According to PBEsol, La$_2$PdCdSb$_2$O$_2$ in P-4m2 has an enthalpy of formation of -1.81 eV per atom.
At the r2SCAN+D3(BJ) level, Nb2MoWS8 in Pmm2 shows a calculated energy gap of 0.00 eV.
According to r2SCAN, TaPb$_2$ in Fddd (+1% uniaxial strain parallel to [010]) has a lattice parameter a of 5.836 Å, a unit cell dimension b of 10.09 Å, a unit-cell edge length c of 19.82 Å, a calculated density of 13.55 g/cm3, a mean nearest-neighbour (NN) spacing of 2.961 Å and a minimum first-shell distance around Pb of 2.948 Å.
At the HSE06 level, ordered Zn$_2$PCl$_{0.5}$I$_{0.5}$ in R-3m shows a calculated energy gap of 0.00 eV.